DFT-r2SCAN run on BiIn2LaS4 (space group #10) finished: hole mass (harmonic mean over directions) = 0.430 m_e, highest zone-centre vibration of the computed cell = 258.6 cm⁻¹
DFT-r2SCAN run on SnCSi (space group #164) (remark: without LO-TO splitting) finished: top optical phonon = 748 cm-1